| crystal | space group | case | functional | remark | substitution energy [eV] |
|---|---|---|---|---|---|
| InAl2P2As | P3m1 | Si substituting for As, 1 in 9 | PBE | doubtful: it includes the strain energy of another functional's geometry | 1.96 |
| trigonal MgZnSSe | #156 | Sb dopant on a Se site, substituted fraction x = 1/9 | MACE-MPA-0+D3(BJ) (machine-learned potential) | - | 2.62 |
| CdZnTe2 | R3m | Ga substituting for Cd, 1 in 7 | MACE-MPA-0 (machine-learned potential) | - | 0.55 |
| monoclinic Ga2Al3As3Sb2 | #8 | Ge dopant on an Al site (site 2 of 3), substituted fraction x = 1/9 | PBEsol | doubtful | 1.34 |
| TaMo3S6Te2 | P-6m2 | Bi substituting for Te, 1 in 6 | PBE+D3(BJ) | - | 0.85 |
| zinc-blende AlAs | F-43m | Cd substituting for Al, 1 in 27 | PBE | - | 1.60 |
| periclase (MgO) | - | P dopant on an O site, substituted fraction x = 1/16 | LDA | doubtful: it includes the strain energy of another functional's geometry | 9.99 |
| tetragonal RhO2 | #136 | Al dopant on a Rh site, substituted fraction x = 1/8 | r²SCAN | - | -5.20 |
| orthorhombic Ta2O5 | #65 | Ge dopant on a Ta site, +0.8% (001) epitaxial strain, dopant fraction 1/12 | PET-MAD-S 1.6 (machine-learned potential) | - | 6.50 |
| monoclinic ordered CdSe0.25Te0.75 | #6 | Al dopant on a Cd site (site 2 of 4), substituted fraction x = 1/16 | PET-OMAD-S (machine-learned potential) | - | 0.14 |
| zinc-blende Si0.5Ge0.5 | #216 | Ga dopant on a Si site, substituted fraction x = 1/16 | SevenNet-l3i5 (machine-learned potential) | - | -0.03 |
| Zn6SSe5 | P1 | N substituting for Se (site 2 of 5), 1 in 10 | PBEsol | - | 2.52 |
| hexagonal NbWS2Te2 | #187 | In dopant on a W site, substituted fraction x = 1/4 | LAK | doubtful: it includes the strain energy of another functional's geometry | 2.28 |
| Ge7Si9 | P3m1 | P substituting for Si (site 4 of 9), 1 in 27 | PBE | - | 0.41 |
| trigonal Cd3SSeTe | #156 | Zn dopant on a Cd site (site 6 of 6), substituted fraction x = 1/18 | LDA | doubtful: it includes the strain energy of another functional's geometry | 0.11 |
| 1T-HfS2 | #164 | Cl dopant on a S site, substituted fraction x = 1/18 | r2SCAN+rVV10 | - | -0.04 |
| HfTaC2 | P4/mmm | P substituting for C (next to 2 Hf and 4 Ta), 1 in 16 | PET-OMat-S (machine-learned potential) | - | 1.31 |
| orthorhombic Mg2ZnO3 | #71 | Cl dopant on an O site (site 1 of 2), substituted fraction x = 1/15 | PBEsol | - | 5.39 |
| Zn2InAl3O8 | P1 | N substituting for O (site 1 of 8), 1 in 16 | PBEsol | - | 4.96 |
| SnSi5C6 | P3m1 | B substituting for C (site 1 of 6), 1 in 18 | PBE | - | 1.75 |
| InGaPSb | P3m1 | Si substituting for P (next to 1 Ga and 3 In), 1 in 8 | PBE+D3 | doubtful: it includes the strain energy of another functional's geometry | 1.11 |
| hexagonal Ti3V2Si3 | #193 | Mo dopant on a vanadium site, substituted fraction x = 1/8 | PBE | doubtful: it includes the strain energy of another functional's geometry | 0.34 |
| monoclinic ordered Sn0.4Ge0.6 | #8 | Al dopant on a Ge site (site 6 of 6), substituted fraction x = 1/18 | r²SCAN | doubtful: it includes the strain energy of another functional's geometry | 0.21 |
| trigonal ordered Hf0.5Zr0.5S2 | #164 | Sb dopant on a S site (next to 3 Hf), substituted fraction x = 1/16 | PET-OMat-S+D3(BJ) (machine-learned potential) | - | 3.28 |
| trigonal ordered In0.25Ga0.75Se | #156 | Sn dopant on an In site, substituted fraction x = 1/4 | MACE-MPA-0+D3(BJ) (machine-learned potential) | - | 0.22 |
| orthorhombic InAl3AsPSb2 | #25 | Si dopant on an As site, substituted fraction x = 1/4 | PET-MAD-S 1.6 (machine-learned potential) | - | 1.57 |
| HfZrGe2O8 | I-4 | Sb substituting for Ge (site 1 of 2), 1 in 4 | PBE | doubtful | 2.46 |
| monoclinic H4CoO2Cl2 | #12 | Fe dopant on a Co site, substituted fraction x = 1/4 | r²SCAN | - | -0.20 |
| tetragonal LiCuO | #139 | Na dopant on a Li site, substituted fraction x = 1/12 | PBE | - | 1.01 |
| hexagonal WSiC2 | #186 | N dopant on a C site (4-fold site), substituted fraction x = 1/16 | PBE | - | -1.33 |
| trigonal In2GaP2Bi | #156 | Sn dopant on a Bi site, substituted fraction x = 1/4 | vdW-DF-cx | doubtful: it includes the strain energy of another functional's geometry | -0.12 |
| trigonal CoAg2Al5 | #164 | Zn dopant on an Al site (next to 3 Ag and 9 Al), substituted fraction x = 1/20 | PET-OMat-S (machine-learned potential) | - | -0.03 |